crystal & case & method & remark & result \\
\hline
thermal ALD of CoSi2 on Si-terminated CoSi2(111) from Co2(CO)8, then SiH2I2 & doses: 10 Pa for 2 s then 100 Pa for 10 s, with 5 s purges & a mean-field microkinetic model on rev-vdW-DF2 (worse than guessing on published processes) & this model missed its lab check; growth from the precursor alone may be false; the model has no sink for the precursor's carbon, so any that stays limits growth; self-limited growth, off the film's composition, with solid SiC favoured & net Co deposition per ALD cycle at 300 °C 0.47 atoms/nm²; net Si deposition per ALD cycle at 300 °C 0.60 atoms/nm² \\
thermal ALD CoSi (substrate: CoSi(100), termination: Co/Si, pulse order: Co(iPr-dad)2, SiCl4, H2) & doses: 10 Pa for 2 s then 100 Pa for 10 s then 100 Pa for 10 s, with 5 s purges, iPr-dad: 1,4-diisopropyl-1,4-diazabutadiene & a mean-field microkinetic model on r2SCAN+rVV10//rev-vdW-DF2 (worse than guessing on published processes) & this model missed its lab check; growth from the precursor alone may be false; the model has no sink for the precursor's carbon, so any that stays limits growth; the slab's lower magnetic state isn't used; no growth of CoSi, with solid Si3N4 favoured; that may be false, as this functional puts deposition too far uphill; not yet steady & net Co deposition per ALD cycle at 200 °C 0.055 atoms/nm²; net Si deposition per ALD cycle at 200 °C 0.11 atoms/nm² \\